{"compound": "Ba4Ga4SnSe12", "space_group": "P-421c", "method": "r2SCAN+rVV10", "Se c-axis RMS displacement at 298 K [angstrom]": 0.109, "298 K rms displacement ⟨u_⊥c²⟩^(1/2) of selenium atoms [angstrom]": 0.124}
{"compound": "Sr2GeO4", "space_group": "I4/mmm", "method": "r2SCAN", "Sr c-axis RMS displacement at 298 K [angstrom]": 0.064, "298 K rms displacement ⟨u_⊥c²⟩^(1/2) of strontium atoms [angstrom]": 0.074, "Ge c-axis RMS displacement at 298 K [angstrom]": 0.056, "298 K rms displacement ⟨u_⊥c²⟩^(1/2) of germanium atoms [angstrom]": 0.054, "O c-axis RMS displacement at 298 K [angstrom]": 0.077, "298 K rms displacement ⟨u_⊥c²⟩^(1/2) of oxygen atoms [angstrom]": 0.079}
{"compound": "CuPt2F12", "space_group": "P-1", "method": "r2SCAN+rVV10", "r.m.s. amplitude of vibration of copper parallel to the a axis at 298 K [angstrom]": 0.089, "u_rms(Cu) along b at 298 K [angstrom]": 0.083, "Cu c-axis RMS displacement at 298 K [angstrom]": 0.091, "r.m.s. amplitude of vibration of platinum parallel to the a axis at 298 K [angstrom]": 0.091, "u_rms(Pt) along b at 298 K [angstrom]": 0.086, "Pt c-axis RMS displacement at 298 K [angstrom]": 0.088}
{"compound": "Sr3V2O6", "space_group": "P-1", "method": "r2SCAN+U", "r.m.s. amplitude of vibration of oxygen parallel to the a axis at 298 K [angstrom]": 0.085, "u_rms(O) along b at 298 K [angstrom]": 0.091, "O c-axis RMS displacement at 298 K [angstrom]": 0.089}
{"compound": "Li4(OH)3Br", "space_group": "P21/m", "method": "r2SCAN", "r.m.s. amplitude of vibration of hydrogen parallel to the a axis at 298 K [angstrom]": 0.198, "u_rms(H) along b at 298 K [angstrom]": 0.209, "H c-axis RMS displacement at 298 K [angstrom]": 0.195, "r.m.s. amplitude of vibration of bromine parallel to the a axis at 298 K [angstrom]": 0.168, "u_rms(Br) along b at 298 K [angstrom]": 0.151, "Br c-axis RMS displacement at 298 K [angstrom]": 0.132}
{"compound": "TaNiTe5", "space_group": "Cmcm", "method": "r2SCAN+rVV10", "r.m.s. amplitude of vibration of tellurium parallel to the a axis at 298 K [angstrom]": 0.087, "u_rms(Te) along b at 298 K [angstrom]": 0.103, "Te c-axis RMS displacement at 298 K [angstrom]": 0.096}
{"compound": "MgBe2Se3", "space_group": "Cc", "method": "r2SCAN", "r.m.s. amplitude of vibration of magnesium parallel to the a axis at 298 K [angstrom]": 0.106, "u_rms(Mg) along b at 298 K [angstrom]": 0.104, "Mg c-axis RMS displacement at 298 K [angstrom]": 0.109, "r.m.s. amplitude of vibration of beryllium parallel to the a axis at 298 K [angstrom]": 0.101, "u_rms(Be) along b at 298 K [angstrom]": 0.100, "Be c-axis RMS displacement at 298 K [angstrom]": 0.102}
{"compound": "NaCr3O8", "space_group": "C2/m", "method": "r2SCAN+U", "r.m.s. amplitude of vibration of sodium parallel to the a axis at 298 K [angstrom]": 0.147, "u_rms(Na) along b at 298 K [angstrom]": 0.156, "Na c-axis RMS displacement at 298 K [angstrom]": 0.107, "r.m.s. amplitude of vibration of chromium parallel to the a axis at 298 K [angstrom]": 0.082, "u_rms(Cr) along b at 298 K [angstrom]": 0.073, "Cr c-axis RMS displacement at 298 K [angstrom]": 0.088}
{"compound": "Ba3CaSi2", "space_group": "Ibam", "method": "r2SCAN", "r.m.s. amplitude of vibration of silicon parallel to the a axis at 298 K [angstrom]": 0.126, "u_rms(Si) along b at 298 K [angstrom]": 0.116, "Si c-axis RMS displacement at 298 K [angstrom]": 0.132}
{"compound": "LiCuO2", "space_group": "C2/m", "method": "r2SCAN", "r.m.s. amplitude of vibration of oxygen parallel to the a axis at 298 K [angstrom]": 0.108, "u_rms(O) along b at 298 K [angstrom]": 0.071, "O c-axis RMS displacement at 298 K [angstrom]": 0.080}
{"compound": "Ba2La4CuPtO10", "space_group": "Cmmm", "method": "r2SCAN", "r.m.s. amplitude of vibration of copper parallel to the a axis at 298 K [angstrom]": 0.078, "u_rms(Cu) along b at 298 K [angstrom]": 0.069, "Cu c-axis RMS displacement at 298 K [angstrom]": 0.061, "r.m.s. amplitude of vibration of platinum parallel to the a axis at 298 K [angstrom]": 0.060, "u_rms(Pt) along b at 298 K [angstrom]": 0.071, "Pt c-axis RMS displacement at 298 K [angstrom]": 0.055}
{"compound": "BaAlGeH", "space_group": "P3m1", "method": "r2SCAN", "Ba c-axis RMS displacement at 298 K [angstrom]": 0.100, "298 K rms displacement ⟨u_⊥c²⟩^(1/2) of barium atoms [angstrom]": 0.090, "Al c-axis RMS displacement at 298 K [angstrom]": 0.093, "298 K rms displacement ⟨u_⊥c²⟩^(1/2) of aluminum atoms [angstrom]": 0.087, "Ge c-axis RMS displacement at 298 K [angstrom]": 0.114, "298 K rms displacement ⟨u_⊥c²⟩^(1/2) of germanium atoms [angstrom]": 0.081}
{"compound": "Cu2Al2TeS3", "space_group": "C2", "method": "r2SCAN", "r.m.s. amplitude of vibration of tellurium parallel to the a axis at 298 K [angstrom]": 0.095, "u_rms(Te) along b at 298 K [angstrom]": 0.088, "Te c-axis RMS displacement at 298 K [angstrom]": 0.092, "r.m.s. amplitude of vibration of sulfur parallel to the a axis at 298 K [angstrom]": 0.090, "u_rms(S) along b at 298 K [angstrom]": 0.091, "S c-axis RMS displacement at 298 K [angstrom]": 0.092}
{"compound": "cryolite (Na3AlF6)", "method": "r2SCAN", "r.m.s. amplitude of vibration of sodium parallel to the a axis at 298 K [angstrom]": 0.119, "u_rms(Na) along b at 298 K [angstrom]": 0.111, "Na c-axis RMS displacement at 298 K [angstrom]": 0.130, "r.m.s. amplitude of vibration of aluminum parallel to the a axis at 298 K [angstrom]": 0.084, "u_rms(Al) along b at 298 K [angstrom]": 0.080, "Al c-axis RMS displacement at 298 K [angstrom]": 0.085}
{"compound": "K3Bi3HfSe8", "space_group": "R-3m", "method": "r2SCAN+rVV10", "K c-axis RMS displacement at 298 K [angstrom]": 0.124, "298 K rms displacement ⟨u_⊥c²⟩^(1/2) of potassium atoms [angstrom]": 0.152, "Bi c-axis RMS displacement at 298 K [angstrom]": 0.127, "298 K rms displacement ⟨u_⊥c²⟩^(1/2) of bismuth atoms [angstrom]": 0.104, "Hf c-axis RMS displacement at 298 K [angstrom]": 0.125, "298 K rms displacement ⟨u_⊥c²⟩^(1/2) of hafnium atoms [angstrom]": 0.099}
{"compound": "AlBS3", "space_group": "Cmc21", "method": "r2SCAN+rVV10", "r.m.s. amplitude of vibration of aluminum parallel to the a axis at 298 K [angstrom]": 0.076, "u_rms(Al) along b at 298 K [angstrom]": 0.099, "Al c-axis RMS displacement at 298 K [angstrom]": 0.079, "r.m.s. amplitude of vibration of boron parallel to the a axis at 298 K [angstrom]": 0.082, "u_rms(B) along b at 298 K [angstrom]": 0.097, "B c-axis RMS displacement at 298 K [angstrom]": 0.078}
{"compound": "Nb4B3C2", "space_group": "Cmcm", "method": "r2SCAN", "r.m.s. amplitude of vibration of niobium parallel to the a axis at 298 K [angstrom]": 0.050, "u_rms(Nb) along b at 298 K [angstrom]": 0.048, "Nb c-axis RMS displacement at 298 K [angstrom]": 0.049, "r.m.s. amplitude of vibration of boron parallel to the a axis at 298 K [angstrom]": 0.060, "u_rms(B) along b at 298 K [angstrom]": 0.063, "B c-axis RMS displacement at 298 K [angstrom]": 0.057}
{"compound": "SrVHTeO6", "space_group": "P21/c", "method": "r2SCAN", "r.m.s. amplitude of vibration of oxygen parallel to the a axis at 298 K [angstrom]": 0.124, "u_rms(O) along b at 298 K [angstrom]": 0.115, "O c-axis RMS displacement at 298 K [angstrom]": 0.127}
{"compound": "La3YS6", "space_group": "R-3", "method": "r2SCAN+rVV10", "La c-axis RMS displacement at 298 K [angstrom]": 0.105, "298 K rms displacement ⟨u_⊥c²⟩^(1/2) of lanthanum atoms [angstrom]": 0.096, "Y c-axis RMS displacement at 298 K [angstrom]": 0.104, "298 K rms displacement ⟨u_⊥c²⟩^(1/2) of yttrium atoms [angstrom]": 0.095, "S c-axis RMS displacement at 298 K [angstrom]": 0.123, "298 K rms displacement ⟨u_⊥c²⟩^(1/2) of sulfur atoms [angstrom]": 0.103}
{"compound": "Na2Dy2B2TeO10", "space_group": "P21/c", "method": "r2SCAN", "r.m.s. amplitude of vibration of sodium parallel to the a axis at 298 K [angstrom]": 0.122, "u_rms(Na) along b at 298 K [angstrom]": 0.119, "Na c-axis RMS displacement at 298 K [angstrom]": 0.146, "r.m.s. amplitude of vibration of dysprosium parallel to the a axis at 298 K [angstrom]": 0.068, "u_rms(Dy) along b at 298 K [angstrom]": 0.064, "Dy c-axis RMS displacement at 298 K [angstrom]": 0.063}
{"compound": "TlCoUS3", "space_group": "Cmcm", "method": "r2SCAN", "r.m.s. amplitude of vibration of uranium parallel to the a axis at 298 K [angstrom]": 0.077, "u_rms(U) along b at 298 K [angstrom]": 0.110, "U c-axis RMS displacement at 298 K [angstrom]": 0.081, "r.m.s. amplitude of vibration of sulfur parallel to the a axis at 298 K [angstrom]": 0.100, "u_rms(S) along b at 298 K [angstrom]": 0.112, "S c-axis RMS displacement at 298 K [angstrom]": 0.103}
{"compound": "Sc5Sb4Te", "space_group": "I4/m", "method": "r2SCAN+rVV10", "Sc c-axis RMS displacement at 298 K [angstrom]": 0.093, "298 K rms displacement ⟨u_⊥c²⟩^(1/2) of scandium atoms [angstrom]": 0.095, "Sb c-axis RMS displacement at 298 K [angstrom]": 0.083, "298 K rms displacement ⟨u_⊥c²⟩^(1/2) of antimony atoms [angstrom]": 0.084, "Te c-axis RMS displacement at 298 K [angstrom]": 0.083, "298 K rms displacement ⟨u_⊥c²⟩^(1/2) of tellurium atoms [angstrom]": 0.087}
{"compound": "Sr2Al2GeO7", "space_group": "P21", "method": "r2SCAN", "r.m.s. amplitude of vibration of germanium parallel to the a axis at 298 K [angstrom]": 0.068, "u_rms(Ge) along b at 298 K [angstrom]": 0.067, "Ge c-axis RMS displacement at 298 K [angstrom]": 0.068, "r.m.s. amplitude of vibration of oxygen parallel to the a axis at 298 K [angstrom]": 0.084, "u_rms(O) along b at 298 K [angstrom]": 0.093, "O c-axis RMS displacement at 298 K [angstrom]": 0.093}
{"compound": "BeAlSiO4(OH)", "space_group": "P21/c", "method": "r2SCAN", "r.m.s. amplitude of vibration of oxygen parallel to the a axis at 298 K [angstrom]": 0.069, "u_rms(O) along b at 298 K [angstrom]": 0.068, "O c-axis RMS displacement at 298 K [angstrom]": 0.067}
{"compound": "CoTe2", "space_group": "P-3m1", "method": "r2SCAN+rVV10", "Co c-axis RMS displacement at 298 K [angstrom]": 0.101, "298 K rms displacement ⟨u_⊥c²⟩^(1/2) of cobalt atoms [angstrom]": 0.091, "Te c-axis RMS displacement at 298 K [angstrom]": 0.102, "298 K rms displacement ⟨u_⊥c²⟩^(1/2) of tellurium atoms [angstrom]": 0.092}
{"compound": "Ca2MnAs2", "space_group": "Ibam", "method": "r2SCAN", "r.m.s. amplitude of vibration of calcium parallel to the a axis at 298 K [angstrom]": 0.118, "u_rms(Ca) along b at 298 K [angstrom]": 0.107, "Ca c-axis RMS displacement at 298 K [angstrom]": 0.100, "r.m.s. amplitude of vibration of manganese parallel to the a axis at 298 K [angstrom]": 0.092, "u_rms(Mn) along b at 298 K [angstrom]": 0.103, "Mn c-axis RMS displacement at 298 K [angstrom]": 0.090}
{"compound": "BaGa12O19", "space_group": "P63mc", "method": "r2SCAN", "Ba c-axis RMS displacement at 298 K [angstrom]": 0.071, "298 K rms displacement ⟨u_⊥c²⟩^(1/2) of barium atoms [angstrom]": 0.072, "Ga c-axis RMS displacement at 298 K [angstrom]": 0.072, "298 K rms displacement ⟨u_⊥c²⟩^(1/2) of gallium atoms [angstrom]": 0.059, "O c-axis RMS displacement at 298 K [angstrom]": 0.071, "298 K rms displacement ⟨u_⊥c²⟩^(1/2) of oxygen atoms [angstrom]": 0.069}
{"compound": "Ba4Fe2WMoO12", "space_group": "C2", "method": "r2SCAN+U", "r.m.s. amplitude of vibration of oxygen parallel to the a axis at 298 K [angstrom]": 0.088, "u_rms(O) along b at 298 K [angstrom]": 0.087, "O c-axis RMS displacement at 298 K [angstrom]": 0.087}
{"compound": "GaTi4N3", "space_group": "P63/mmc", "method": "r2SCAN", "Ga c-axis RMS displacement at 298 K [angstrom]": 0.057, "298 K rms displacement ⟨u_⊥c²⟩^(1/2) of gallium atoms [angstrom]": 0.090, "Ti c-axis RMS displacement at 298 K [angstrom]": 0.053, "298 K rms displacement ⟨u_⊥c²⟩^(1/2) of titanium atoms [angstrom]": 0.053, "N c-axis RMS displacement at 298 K [angstrom]": 0.059, "298 K rms displacement ⟨u_⊥c²⟩^(1/2) of nitrogen atoms [angstrom]": 0.057}
{"compound": "K3Fe2Se4", "space_group": "Pnma", "method": "r2SCAN+rVV10", "r.m.s. amplitude of vibration of potassium parallel to the a axis at 298 K [angstrom]": 0.150, "u_rms(K) along b at 298 K [angstrom]": 0.160, "K c-axis RMS displacement at 298 K [angstrom]": 0.148, "r.m.s. amplitude of vibration of iron parallel to the a axis at 298 K [angstrom]": 0.118, "u_rms(Fe) along b at 298 K [angstrom]": 0.110, "Fe c-axis RMS displacement at 298 K [angstrom]": 0.121}
{"compound": "BaMnP2O7", "space_group": "P21/c", "method": "r2SCAN+U", "r.m.s. amplitude of vibration of barium parallel to the a axis at 298 K [angstrom]": 0.088, "u_rms(Ba) along b at 298 K [angstrom]": 0.090, "Ba c-axis RMS displacement at 298 K [angstrom]": 0.105, "r.m.s. amplitude of vibration of manganese parallel to the a axis at 298 K [angstrom]": 0.094, "u_rms(Mn) along b at 298 K [angstrom]": 0.085, "Mn c-axis RMS displacement at 298 K [angstrom]": 0.107}
{"compound": "Tm(OH)2Cl", "space_group": "P21/m", "method": "r2SCAN+rVV10", "r.m.s. amplitude of vibration of hydrogen parallel to the a axis at 298 K [angstrom]": 0.165, "u_rms(H) along b at 298 K [angstrom]": 0.182, "H c-axis RMS displacement at 298 K [angstrom]": 0.123, "r.m.s. amplitude of vibration of chlorine parallel to the a axis at 298 K [angstrom]": 0.111, "u_rms(Cl) along b at 298 K [angstrom]": 0.096, "Cl c-axis RMS displacement at 298 K [angstrom]": 0.093}